DFT results

## trigonal Ge3Si2C (P3m1), (11-20) slab, 3.7 Å film
DFT (r2SCAN) results
E_vac − E_VBM: 4.9 eV

## orthorhombic LiSrBi (Pnma), (100) slab, 16.2 Å film
MVS results
E_vac − E_VBM: 4.1 eV

## CdHg2Zn2Te5 (R3m), (010) surface, 8.9 Å film
mBEEF results
E_vac − E_VBM: 5.5 eV

## rhombohedral Sc6TeO12 (R-3), (11-20) slab, 9.2 Å film
hybrid DFT (HSE06) results
E_vac − E_VBM: 6.2 eV

## orthorhombic CrGaSe3 (Cmc2_1), isolated sheet, 1 layer
DFT (LDA) results
E_vac − E_VBM: 5.7 eV

## monoclinic TiSnSe4 (P2/c), isolated sheet, 2 layers
DFT (r2SCAN) results
E_vac − E_VBM: 6.0 eV

## orthorhombic Ag2Se (Pnma), (100) slab, 10.5 Å film
HISS results
remark: doubtful: the cells may differ in a second way, such as a distortion that only some of them made, so their differences needn't come from the stated change
E_vac − E_VBM: 6.2 eV

## LaAgSeTe (R-3m), (11-20) surface, 11.8 Å film
DFT (PBEsol) results
E_vac − E_VBM: 4.5 eV

## GaAsO4 (C2221), (110) surface, 5.0 Å film
DFT (PBEsol) results
E_vac − E_VBM: 8.4 eV

## monoclinic W2Mo3S4Se6 (Cm), isolated sheet, 1 layer
HSE06+D3(BJ) results
E_vac − E_VBM: 5.8 eV

## monoclinic HfSnPtSe6 (Cm), isolated sheet, 2 layers
HSE06+D3 results
E_vac − E_VBM: 6.1 eV

## NaCdAs (Pnma), (010) surface, 8.9 Å film
DFT (PBEsol) results
E_vac − E_VBM: 3.9 eV